First-principles data

Ti5WZn2 (space group I4/mmm) | BEEF-vdW (remark: doubtful: it includes the strain energy of another functional's geometry) | energy of formation: -0.08 eV/atom
O3-cobalt dioxide, 2D sheet, 2L | DFT (LDA) | density of states within about 0.2 eV of the Fermi level: 0.863 states/eV per atom | spin polarisation near the Fermi level: -48.95 % | largest spin moment on one atom: 0.637 μB
HfSn2S3Se3 (space group R3), sheet, 2 layers | HSE06+D3 | theoretical smallest direct gap: 1.594 eV
SrPd3CuB (space group P6/mmm), neutral Cu vacancy, 36-atom cell | DFT (r2SCAN) | density of states within about 0.4 eV of the Fermi level: 0.285 states/eV per atom
orthorhombic perovskite ScVO3, (001) slab, slab thickness = 7.5 Å | DFT (r2SCAN) | largest spin moment on one atom: 1.619 μB
ordered Sc0.375In0.25Al0.375N (space group R3m) | rMS-RPBEl (remark: doubtful: it includes the strain energy of another functional's geometry) | energy of formation: -0.88 eV/atom
MgHf2C (space group R-3m) | r2SCAN+SOC | density of states within about 0.2 eV of the Fermi level: 0.444 states/eV per atom | mean Fermi velocity: 3.816 10⁵ m/s
Y4Cu2ZnGa (space group R-3m), Pb-on-Ga substitution, 1 out of 4 | DFT (r2SCAN) | density of states within about 0.4 eV of the Fermi level: 0.682 states/eV per atom
Cs2BiF6 (space group P-3m1), (10-10) slab, slab thickness = 5.6 Å | DFT-PBEsol (remark: doubtful: the average over energy may be far from the value at the Fermi level itself, and can even change the other way) | density of states within about 0.2 eV of the Fermi level: 0.562 states/eV per atom
V3PO7 (space group R3m), (11-20) slab, slab thickness = 8.0 Å | r2SCAN+D3(BJ)-ATM | largest spin moment on one atom: 1.641 μB
Ba2Sr3Pd (space group Immm) | DFT (r2SCAN) | lattice constant a: 4.502 Å | lattice constant b: 6.046 Å | lattice constant c: 22.52 Å | density: 3.489 g/cm³ | mean distance to the nearest neighbour: 3.489 Å | shortest distance between two atoms: 3.023 Å
CsCaInBr6 (space group P312) | hybrid DFT (HSE06) | theoretical widest gap near the Fermi level: 4.103 eV | theoretical gap between filled and empty levels: 4.103 eV